r2SCAN molecular dynamics predicts that the recoil ejection of SiF from the surface of slab of Si(100)-(2×1) with the dimer atoms capped by one OH each along one side of the row and one H each along the other, and 0.8 OH per nm² subsequently exchanged for F (kick along the outward normal to the group SiF as a whole, which has 3 Si-Si bonds to the surface and whose Si lies 2.11 Å below the highest atom, 1.18 nm² cell at 0 K, one trajectory after a recoil of 8.701 eV) has a SiF center-of-mass kinetic energy along the surface normal at 8.8 fs of 7.72 eV, a SiF center-of-mass kinetic energy along the surface normal at 19.3 fs of 5.45 eV, a SiF center-of-mass kinetic energy along the surface normal at 29.8 fs of 3.73 eV, a SiF center-of-mass kinetic energy along the surface normal at 44.8 fs of 2.64 eV, a SiF center-of-mass kinetic energy along the surface normal at 59.8 fs of 2.08 eV and a SiF center-of-mass kinetic energy along the surface normal at 79.3 fs of 1.46 eV.